According to our DFT code (r2SCAN, Freysoldt), the S impurity in Al₃₆Ga₁₂N₄₈ has a depth of E(+/−) of -0.491 eV, an effective correlation energy U of 1.08 eV and an optical ionization energy E_opt of 0.171 eV.
At the VASP (PBEsol, Makov-Payne) level, Ge-doped Al₁₅Ga₃₃N₄₈ under +2% strain shows a depth of E(+/−) of -0.970 eV and an effective correlation energy U of 2.02 eV.
At the HSE (32% exact exchange) with Kumagai-Oba charge correction level, the O impurity in Al₁₂Ga₃₆N₄₈ shows a depth of E(+/−) of -0.172 eV and an effective correlation energy U of 0.415 eV.
At the VASP (PBEsol, Makov-Payne) level, the O impurity in Al₄₃Ga₃In₂N₄₈ shows a depth of E(+/−) of -0.406 eV and an optical ionization energy E_opt of 1.04 eV.
At the VASP (PBEsol, Makov-Payne) level, Sn-doped Al₂₄Ga₂₄N₄₈ under −2% strain shows a depth of E(+/−) of -0.159 eV and an effective correlation energy U of 0.403 eV.
At the HSE (32% exact exchange) with Kumagai-Oba charge correction level, S-doped Al₃₉Ga₉N₄₈ under −1% strain shows a depth of E(+/−) of 0.221 eV and an effective correlation energy U of 0.193 eV.
According to VASP (PBEsol, Makov-Payne), S-doped Al₃₆Ga₁₀B₂N₄₈ under −1% strain has a depth of E(+/−) of -0.0698 eV and an optical ionization energy E_opt of 0.721 eV.
At the VASP (PBEsol, Makov-Payne) level, the O impurity in Al₄₆In₂N₄₈ shows a depth of E(+/−) of -0.278 eV and an optical ionization energy E_opt of 1.20 eV.
According to HSE (32% exact exchange) with Kumagai-Oba charge correction, C-doped Al₄₄Ga₂In₂N₄₈ under +2% strain has a depth of E(+/−) of 1.37 eV and an effective correlation energy U of 0.811 eV.
According to our DFT code (r2SCAN, Freysoldt), Sn-doped Al₂₈Ga₁₉B₁N₄₈ under −2% strain has a depth of E(+/−) of -0.0844 eV, an effective correlation energy U of 0.264 eV and an optical ionization energy E_opt of 1.21 eV.
At the VASP (PBEsol, Makov-Payne) level, S-doped Al₄₁Ga₇N₄₈ under −1% strain shows a depth of E(+/−) of -0.254 eV and an optical ionization energy E_opt of 0.804 eV.